First-principles data

According to GGA-PBEsol, a neutral Sn-site vacancy in tetragonal AgGa6Sn (P4/mmm, tetragonal) (pure-element reservoirs, 32-atom supercell) has an E_f of 0.51 eV.
According to RS-DDH, Al5As3Se3 (Pm) has a calculated maximum bandgap in the neighbourhood of the Fermi energy of 2.176 eV and a calculated E_LUMO − E_HOMO of 2.176 eV.
According to r²SCAN, a neutral Bi-on-Pt antisite defect in hexagonal Pt2SnBi (P-6m2, hexagonal) (pure-element reservoirs, 32-atom supercell) has an E_f of 2.84 eV.
According to r2SCAN+SOC, a neutral Ru-site vacancy in tetragonal SrRuSi3 (I4mm, tetragonal) (25-atom supercell) has a near-Fermi-level density of states (DOS, window half-width ≈ 0.4 eV) of 0.382 states/eV per atom.